DFT results

[r2SCAN+SOC] ordered WSe₀.₅Te₁.₅ [No. 8] (remark: doubtful): harmonic mean of the directional hole effective masses = 0.446 m0
[PBEsol] BaHAt [No. 129]: harmonic mean of the directional hole effective masses = 0.536 m0, Hill shear modulus = 16.06 GPa, Hill Young's modulus E_H = 40.15 GPa, single-crystal elastic constant C11 = 51.37 GPa, single-crystal elastic constant C12 = 21.34 GPa
[mBJ] BaSrGeAs₂ [No. 4]: harmonic mean of the directional hole effective masses = 0.927 m0, optical transition energy (median) = 3.411 eV
[LDA] AlBSb₂ [No. 122] (remark: doubtful: the gap is so narrow that the bands may be inverted): harmonic mean of the directional hole effective masses = 0.265 m0
[r2SCAN] Sr₅CaSe₆ [No. 189]: harmonic mean of the directional hole effective masses = 0.404 m0, CaSe–SrSe mixing energy (P63/mmc endmembers as reference) = 6.662 meV/atom
[HSE03] AgCd₂AlS₄ [No. 121] (remark: doubtful): harmonic mean of the directional hole effective masses = 1.281 m0
[optB88-vdW] SrLaCuSe₃ [No. 11] (remark: doubtful): harmonic mean of the directional hole effective masses = 1.225 m0
[r2SCAN+rVV10] LaH₂I [No. 166]: harmonic mean of the directional hole effective masses = 1.422 m0
[r2SCAN+D3(BJ)] ZrBrCl [No. 11]: harmonic mean of the directional hole effective masses = 0.898 m0
[r2SCAN+D3(BJ)] Hf₂Pt₂AlSb [No. 122]: harmonic mean of the directional hole effective masses = 0.534 m0
[PBEsol] Cs₂Li₂TiTe₄ [No. 3]: harmonic mean of the directional hole effective masses = 0.648 m0
[PBEsol] Y7ScO12 [Pm] (remark: doubtful): harmonic mean of the directional hole effective masses = 1.386 m0
[r2SCAN+D3(BJ)] BeSe [P-3m1]: harmonic mean of the directional hole effective masses = 0.488 m0, Hill shear modulus = 21.81 GPa, Hill Young's modulus E_H = 54.78 GPa, single-crystal elastic constant C11 = 144.7 GPa, single-crystal elastic constant C12 = 38.20 GPa, single-crystal elastic constant C13 = 4.75 GPa
[r2SCAN] Ca2PdPtO6 [P312] (remark: doubtful): harmonic mean of the directional hole effective masses = 2.853 m0
[GFN1-xTB (tight binding)] SiC [Cmc21]: harmonic mean of the directional hole effective masses = 0.923 m0 [expt.: SiC (4H, P63mc): hole mass = 1 m_e (density-of-states)]
[rVV10] PH₄Br [No. 129]: harmonic mean of the directional hole effective masses = 1.902 m0
[PBEsol+D3(BJ)] Ga2Se3 [C2/m], sheet, 1 layer: harmonic mean of the directional hole effective masses = 0.367 m0
[r2SCAN] Cs₂MgCrH₆ [No. 164] (remark: doubtful): harmonic mean of the directional hole effective masses = 3.377 m0
[HSE12] Ba₃Ca₃As₄P₂ [No. 155]: harmonic mean of the directional hole effective masses = 0.661 m0, BaCaAs₂–BaCaP₂ mixing energy (P6̄m2 endmembers as reference) = 8.467 meV/atom
[PBEsol] BeCu2Cl4 [I-42m]: harmonic mean of the directional hole effective masses = 1.890 m0, Hill shear modulus = 12.95 GPa, Hill Young's modulus E_H = 34.34 GPa, single-crystal elastic constant C11 = 42.20 GPa, single-crystal elastic constant C12 = 21.59 GPa, single-crystal elastic constant C13 = 31.17 GPa
[r2SCAN+D3(BJ)] Hg₃In₂GaTe₃I₃ [No. 157]: harmonic mean of the directional hole effective masses = 0.343 m0, Hill shear modulus = 10.61 GPa, Hill Young's modulus E_H = 27.04 GPa, HgGaTeI–HgInTeI mixing energy (P3m1 endmembers as reference) = 0.450 meV/atom, Poisson's ratio ν_H in the Hill approximation = 0.274
[rVV10] Mo2Se3Te [C2/m]: harmonic mean of the directional hole effective masses = 1.196 m0, Hill shear modulus = 28.74 GPa, Hill Young's modulus E_H = 71.43 GPa, Poisson's ratio ν_H in the Hill approximation = 0.243
[HSE06] K3ScH4F2 [P-1] (remark: doubtful): harmonic mean of the directional hole effective masses = 1.884 m0
[v2-sregTM] ZnIn₂Se₄ [No. 111]: harmonic mean of the directional hole effective masses = 0.332 m0
[MS1] LiAgCuTaTe₄ [No. 16]: harmonic mean of the directional hole effective masses = 0.494 m0
[MS0] BeAg₂SnS₄ [No. 82] (remark: doubtful): harmonic mean of the directional hole effective masses = 0.724 m0
[r2SCAN+D3(BJ)] ordered Hf₀.₇₅Ti₀.₂₅S₀.₇₅Se₁.₂₅ [No. 6], nanosheet, 1-layer-thick film: harmonic mean of the directional hole effective masses = 0.187 m0
[TASK] Cs₂MgSnTe₄ [No. 121]: harmonic mean of the directional hole effective masses = 0.731 m0
[vdW-DF3-opt1] ZrS₂ [No. 166], nanosheet, 1-layer-thick film: harmonic mean of the directional hole effective masses = 0.249 m0
[BEEF-vdW] Na₆CrFeSi₂C₂O₁₄ [No. 6] (remark: not the ground state; doubtful): harmonic mean of the directional hole effective masses = 5.487 m0
[AM05] Al₂MnWO₈ [No. 65] (remark: doubtful: the gap is so narrow that the bands may be inverted): harmonic mean of the directional hole effective masses = 1.743 m0
[r2SCAN] ScAgSnS₄ [No. 74]: harmonic mean of the directional hole effective masses = 0.606 m0, Hill shear modulus = 24.43 GPa, Hill Young's modulus E_H = 65.78 GPa, Poisson's ratio ν_H in the Hill approximation = 0.346, longitudinal wave speed c_L in a polycrystal = 4.940 km/s, polycrystalline transverse sound velocity = 2.395 km/s